* GeMoO4 in C2/m: r²SCAN0 theoretical band gap 2.51 eV
* stannite Ag2CdGeSe4: r²SCAN+rVV10 theoretical band gap 0.28 eV